First-principles data

La2NBi in P4/nmm, #129; DFT (r2SCAN); density of states within about 0.2 eV of the Fermi energy 0.080 states/eV per atom
ThIr2Ge2 in P4/nmm, #129; DFT (PBEsol) (remark: doubtful); density of states within about 0.2 eV of the Fermi energy 0.495 states/eV per atom
RhCoCuAl3 in Amm2, #38; DFT (PBEsol); density of states within about 0.2 eV of the Fermi energy 0.513 states/eV per atom
In2Ge(110) surface in Fm-3m, #225, 4.8-Å-thick slab; WC (remark: doubtful); density of states within about 0.2 eV of the Fermi energy 0.758 states/eV per atom
IrBi2(001) surface in C2/m, #12, 11.4-Å-thick slab; HISS; density of states within about 0.2 eV of the Fermi energy 0.368 states/eV per atom
Au2Ag3Cu2(110) surface in Cmmm, #65, 12.0-Å-thick slab; DFT (PBEsol); density of states within about 0.2 eV of the Fermi energy 0.293 states/eV per atom
In2AsSb in C2/m, (010) surface, 10.1 Å film; hybrid DFT (HSE06); density of states within about 0.2 eV of the Fermi energy 0.208 states/eV per atom
Mg3TaPd4(110) surface in P4/mmm, #123, 4.1-Å-thick slab; DFT (PBEsol) (remark: doubtful); density of states within about 0.2 eV of the Fermi energy 0.681 states/eV per atom